Simulation summary

W(C2H5)Cl4/W(110) by rev-vdW-DF2 (remark: some starts fell apart, so it may be short-lived) -> shortest bond from adsorbate W to surface W 2.62 Å, shortest bond from adsorbate Cl to surface W 2.46 Å, W-C bond length within the adsorbate 2.23 Å, C-C bond length within the adsorbate 1.53 Å, longest W-Cl bond length within the adsorbate 2.66 Å